First-principles data

Within r2SCAN+rVV10, a neutral vacant tellurium site in hexagonal Ac4Pt3Te (P6_3/mmc) (Te-rich) is found to have an energy of formation of 4.1 eV.
Within r2SCAN+U, a neutral vacant oxygen site in tetragonal Li2GeVO5 (P4/nmm) (O-rich) is found to have an energy of formation of 4.3 eV.
Within DFT (r2SCAN), a neutral O vacancy in AlIr2O6 (P42/mnm) (O-rich) is found to have an energy of formation of 3.7 eV.
Within DFT (r2SCAN), a neutral vacant oxygen site in cubic La2Pd2O7 (Fd-3m) (O-rich) is found to have an energy of formation of 2.4 eV.
Within DFT (r2SCAN), a neutral vacant selenium site in orthorhombic Na2PdSe2 (Cmc2_1) (Se-rich) is found to have an energy of formation of 2.5 eV.
Within DFT (r2SCAN), a neutral O vacancy in LiInW2O8 (C2/c) (O-rich) is found to have an energy of formation of 4.6 eV.
Within DFT (r2SCAN), a neutral N vacancy in Sr3BiN (P63/mmc) (N-rich) is found to have an energy of formation of 2.9 eV.
Within DFT (r2SCAN), a neutral vacant molybdenum site in cubic MoSBr (F-43m) (Mo-rich) is found to have an energy of formation of 2.0 eV.